Relaxed structures from a DFT study of Mg on Si's site next to S on C's site in SiC (P63mc); 4H polytype, on the Si site with 4 C at 1.88 to 1.89 Å and the C site with 4 Si at 1.89 Å

They can include metastable forms, forms that only their symmetry keeps from distorting, and reference structures, such as a clean host or a free molecule. Many lattices were held, and may come from another functional. Learned potentials proposed many of the starting structures, and made any amorphous part.

A supercell with the defect (79 C, 1 Mg, 1 S and 79 Si atoms), relaxed in r2SCAN:
160
Lattice="-6.1558 10.6622 0 7.6948 -2.6655 -10.0772 -12.3116 -5.3311 0" pbc="T T T"
C -6.151 -5.312 -8.189
C -3.097 -5.328 -8.19
C -7.694 -2.669 -8.188
C -4.614 -2.66 -8.19
C -1.539 -2.666 -8.189
C 1.521 -2.638 -8.194
C 4.639 -2.634 -8.193
C -9.215 0 -8.19
C -6.158 -0.018 -8.189
C -3.077 0.003 -8.188
C -0.002 0 -8.19
C 3.076 0.002 -8.192
C -4.635 2.633 -8.198
C -1.523 2.639 -8.193
C -10.774 2.666 -8.189
C -7.7 2.663 -8.194
C 1.542 2.666 -8.191
C -6.195 5.332 -8.198
S -3.078 5.331 -8.233
C 0.04 5.335 -8.191
Si -4.625 -6.218 -7.557
Si -3.084 -3.55 -7.555
Si -0.007 -3.552 -7.553
Si -6.149 -3.543 -7.551
Si -7.691 -0.897 -7.554
Si -4.613 -0.891 -7.553
Si -1.54 -0.889 -7.559
Si 1.525 -0.864 -7.557
Si 4.63 -0.855 -7.56
Si -6.177 1.746 -7.564
Si -9.235 1.776 -7.558
Si -3.079 1.772 -7.553
Si 0.015 1.755 -7.557
Si 3.079 1.777 -7.562
Si -7.733 4.44 -7.564
Si 1.577 4.442 -7.557
Si -4.829 4.321 -7.485
Si -1.329 4.327 -7.48
Si 0.009 7.115 -7.547
Si -3.076 7.349 -7.481
C -7.699 -6.215 -5.669
C -9.239 -3.557 -5.671
C -3.081 -3.551 -5.66
C -6.153 -3.549 -5.657
C -10.766 -0.888 -5.66
C -7.695 -0.89 -5.664
C -4.616 -0.889 -5.659
C -1.539 -0.887 -5.667
C 1.534 -0.885 -5.661
C -12.312 1.779 -5.654
C -9.235 1.777 -5.663
C -6.161 1.776 -5.672
C -3.079 1.785 -5.664
C 0 1.775 -5.661
C -10.777 4.443 -5.665
C -7.7 4.441 -5.672
C -6.151 7.105 -5.664
C -4.639 4.431 -5.641
C -1.515 4.434 -5.637
C -3.077 7.134 -5.639
Si -6.16 -5.329 -5.043
Si -10.771 -2.667 -5.035
Si -7.701 -2.669 -5.044
Si -4.616 -2.663 -5.006
Si -1.537 -2.667 -5.045
Si -12.289 0.009 -5.015
Si -9.226 0 -5.031
Si -6.156 0.002 -5.044
Si -3.078 0.004 -5.044
Si -0.004 -0.001 -5.031
Si 3.075 0.003 -5.036
Si -4.623 2.647 -5.021
Si -1.536 2.65 -5.018
Si -13.836 2.681 -5.018
Si -10.768 2.671 -5.032
Si -7.697 2.665 -5.038
Si -9.234 5.331 -5.045
Si -6.176 5.336 -5.021
Si -3.078 5.332 -5.047
Si -4.631 8.009 -5.017
C -9.239 -5.334 -3.151
C -10.78 -2.666 -3.151
C -7.716 -2.674 -3.173
C -6.158 0.017 -3.174
C -3.073 0.021 -3.173
C -7.693 2.666 -3.155
C -12.328 5.318 -3.172
C -9.219 5.321 -3.174
C -3.078 5.329 -3.164
C -7.675 7.99 -3.173
C -4.616 -2.665 -3.1
C -12.306 0.004 -3.14
C -9.232 0 -3.145
C -0.003 -0.001 -3.145
C -13.849 2.663 -3.144
C -10.77 2.668 -3.146
C -4.619 2.664 -3.145
C -1.538 2.669 -3.143
C -6.156 5.33 -3.144
C -4.613 7.997 -3.143
Si -10.775 -4.443 -2.516
Si -7.695 -4.443 -2.527
Si -12.311 -1.775 -2.513
Si -9.241 -1.78 -2.514
Si -6.213 -1.748 -2.527
Si -3.02 -1.743 -2.526
Si -13.851 0.886 -2.517
Si -10.765 0.893 -2.509
Si -7.692 0.893 -2.514
Si -4.617 0.881 -2.523
Si -1.538 0.894 -2.508
Si -15.385 3.555 -2.514
Si -12.312 3.55 -2.51
Si -9.226 3.554 -2.514
Si -6.159 3.552 -2.516
Si -3.08 3.552 -2.518
Si -10.773 6.156 -2.526
Si -7.699 6.223 -2.523
Si -4.616 6.219 -2.518
Si -6.15 8.883 -2.509
C -6.362 -1.664 -0.707
C -2.863 -1.654 -0.706
C -10.776 5.984 -0.706
C -10.773 -4.441 -0.623
C -12.319 -1.762 -0.624
C -9.282 -1.781 -0.621
C -13.86 0.873 -0.626
C -10.772 0.892 -0.619
C -7.706 0.918 -0.621
C -4.615 0.886 -0.629
C -1.517 0.934 -0.616
C -12.333 3.514 -0.619
C -9.211 3.531 -0.621
C -15.373 3.551 -0.623
C -6.154 3.556 -0.623
C -3.084 3.555 -0.625
C -13.852 6.217 -0.632
C -7.693 6.222 -0.629
C -4.611 6.218 -0.624
C -6.105 8.881 -0.617
Mg -10.768 7.999 -0.495
Si -10.796 -2.663 -0.004
Si -13.847 -2.643 -0.002
Si -7.719 -2.649 -0.037
Si -12.31 0.006 -0.002
Si -9.234 0 -0.007
Si -6.18 0.001 -0.034
Si -3.048 0.011 -0.032
Si 0.003 0.001 -0.006
Si -13.853 2.644 -0.004
Si -16.904 2.666 -0.003
Si -10.769 2.668 -0.006
Si -7.694 2.665 -0.006
Si -4.62 2.66 -0.009
Si -15.386 5.332 -0.009
Si -12.308 5.303 -0.036
Si -9.242 5.31 -0.033
Si -6.158 5.334 -0.008
Si -3.081 5.323 0
Si -7.669 8.017 -0.031
